First-principles data

SnPtS4 (C2/m), +1.5% biaxial strain in the (001) plane by optB88-vdW -> energy relative to the unstrained cell 3.081 meV/atom, mean in-plane stress, positive in tension 1.478 GPa
KLaHfZrO6 (I-4) by LDA -> calculated smallest direct gap 3.808 eV
rhombohedral TiZn (No. 166) by r²SCAN -> density of states within about 0.2 eV of the Fermi level 0.644 states/eV per atom, mean Fermi velocity 3.751 10⁵ m/s
rhombohedral La2AlGaO6 (No. 148), pressurized to 5 GPa by GGA-PBE -> change in volume -2.725 %